crystal  symmetry  case  functional  cell volume per atom [A^3/atom]
K4NaCl5  I4/m  -  r²SCAN  29.3
SnSi2  Imm2  -  LAK  25.4
Nb₂SnGeO₈  No. 35  -  GGA-PBEsol  12.0
Ta₃W₂C₅  No. 139  at 4 GPa  PET-OMAD-S (machine-learned potential)  10.6